Computed values

formula & space group & system & theory & remark & E$_{f}$ [eV] \\
\hline
Zr$_{4}$Sc & C2/m, #12 & neutral scandium on the zirconium site (ScZr), 30-atom host supercell, Sc-rich regime & DFT-r2SCAN & - & 0.02 \\
Ga$_{2}$Pt$_{9}$Y & P4/mmm, #123 & neutral gallium vacancy (VGa), relative to the pure elements, supercell of 24 atoms & SevenNet-l3i5 (machine-learned potential) & - & 2.24 \\
AlHgCsF$_{6}$ & P312, #149 & neutral mercury self-interstitial (Hg$_{i}$), relative to the pure elements, supercell of 27 atoms & DFT-r2SCAN & - & 0.39 \\
AlGa$_{4}$P$_{3}$Sb$_{2}$ & Cm, #8 & neutral phosphorus on the gallium site (PGa) (site 2 of 4), relative to the pure elements, supercell of 30 atoms & PET-OMAD-S (machine-learned potential) & - & 1.70 \\
beta-nickel pyrophosphate & - & neutral oxygen vacancy (VO) (site 3 of 3), relative to the pure elements, supercell of 33 atoms & N12 & not the ground state; doubtful: it includes the strain energy of another functional's geometry & 4.11 \\
GaIn$_{2}$P$_{2}$As & Pm, #6 & neutral gallium vacancy (VGa) (next to 1 As and 3 P), relative to the pure elements, supercell of 24 atoms & SevenNet-l3i5 (machine-learned potential) & - & 2.68 \\
Pt$_{6}$VZr & P4/mmm, #123 & neutral platinum vacancy (Vac$_{Pt}$) (next to 8 Pt, 2 V and 2 Zr), relative to the pure elements, supercell of 32 atoms & DFT-PBEsol & - & 2.16 \\
Na$_{3}$Sr$_{2}$CaSb$_{2}$Bi & Amm2, #38 & neutral strontium on the calcium site (SrCa), relative to the pure elements, supercell of 36 atoms & DFT-PBEsol & - & -0.17 \\
RuCrMo$_{2}$N$_{4}$ & P3m1, #156 & neutral ruthenium vacancy (VRu), relative to the pure elements, supercell of 32 atoms & r²SCAN-L & doubtful: it includes the strain energy of another functional's geometry & -2.48 \\
Sc$_{2}$GeSe & R$\bar{3}$m, #166 & neutral boron interstitial defect (B$_{i}$), relative to the pure elements, supercell of 28 atoms & TM & doubtful: it includes the strain energy of another functional's geometry & 0.74 \\
IrNbTaTi & F$\bar{4}$3m, #216 & neutral niobium on the tantalum site (NbTa), relative to the pure elements, supercell of 32 atoms & DFT-r2SCAN & - & 0.10 \\
BeCd2HgTe4 & Pmm2 & neutral Hg-on-Te antisite (next to 2 Cd and 2 Hg), 32-atom cell, from the pure elements & DFT-r2SCAN & - & 1.67 \\